DFT results

r2SCAN+rVV10 on r2SCAN geometries run on Rh_i in a-SiCN:H ([H] = 21 at.%), charge state +1, averaged over cells (remark: not checked against measurements; the glass is a bond-switching model; the guest binds to a flaw of the glass in some cells; may be too low, as a lower state was found) finished: barrier to migrate 10 Å from its lowest site = 3.56 eV
r2SCAN+rVV10 on r2SCAN geometries run on excess Rh atom in non-crystalline Zr₂Al₂O₇, charge state +1, averaged over cells (remark: not checked against measurements; a learned potential made the glass; an electronic state is unsure; a lower path may be missing) finished: barrier to migrate 10 Å from its lowest site = 2.75 eV
PBEsol on r2SCAN geometries run on interstitial Sb in amorphous SiBCN containing 8% H, charge state 0, averaged over cells (remark: not checked against measurements; the glass is a bond-switching model; charge or spin leaves the guest in some cells; the guest binds to a flaw of the glass in some cells; may be too low, as a lower state was found) finished: barrier to migrate 10 Å from its lowest site = 2.10 eV
PBEsol on r2SCAN geometries run on an extra Mo atom in amorphous Na2Si2O5, charge +2, mean over cells (remark: not checked against measurements; a learned potential made the glass; a lower path may be missing) finished: barrier to migrate 10 Å from its lowest site = 2.25 eV
DD-PBE0 on r2SCAN geometries run on excess Mo atom in non-crystalline Sc₂O₃, charge state +4, averaged over cells (remark: not checked against measurements; a learned potential made the glass; a lower path may be missing) finished: barrier to migrate 10 Å from its lowest site = 5.57 eV
HSE06 on r2SCAN geometries run on interstitial Ni atom in low-density a-SiO₂, charge state +1, averaged over cells (remark: not checked against measurements; the glass is a bond-switching model) finished: barrier to migrate 10 Å from its lowest site = 0.85 eV
DD-PBE0 on r2SCAN geometries run on excess Ga atom in non-crystalline Zn₂SiO₄, charge state +3, averaged over cells (remark: not checked against measurements; a learned potential made the glass; a lower path may be missing) finished: barrier to migrate 10 Å from its lowest site = 2.67 eV
PBEsol on r2SCAN geometries run on an extra Ni atom in hydrogenated amorphous silicon carbide (SiC:H) with 42% H, charge 0, mean over cells (remark: not checked against measurements; the glass is a bond-switching model) finished: barrier to migrate 10 Å from its lowest site = 1.86 eV